CCSD(T)//ωB97X-D3(BJ) predicts that electron-impact cracking of AlH(NH$_2$)$_2$ gas to Al(NH$_2$)$_2$⁺ + H + 2e⁻ (remark: not checked against measurements) has a thermochemical threshold at 0 K of 10.38 eV.